Calculated properties

Formula  Space group  System  Method  Result
wurtzstannite copper zinc silicon selenide  -  under biaxial strain of -1% in the (010) plane  HSE06  longest Zn bond length in the first coordination shell 2.495 angstrom; perpendicular strain ε⊥ along the (010) normal 0.919 %
orthorhombic MgRuCuZn  No. 47  under biaxial strain of +1.2% in the (001) plane  r2SCAN  longest Zn bond length in the first coordination shell 2.847 angstrom; perpendicular strain ε⊥ along the (001) normal -1.001 %
monoclinic C₂H₆Zn  No. 14  under 2 GPa  r2SCAN+D3(BJ)  longest Zn bond length in the first coordination shell 1.928 angstrom; dilatation ΔV/V -13.11 %
Ti2FeIr2PdZnGa  I212121  -2.4% uniaxial strain along [100]  PBEsol  longest Zn bond length in the first coordination shell 3.424 angstrom; average Poisson strain 0.842 %
monoclinic AgZnGaS₃  No. 8  under biaxial strain of -1% in the (001) plane  HSE06  longest Zn bond length in the first coordination shell 2.398 angstrom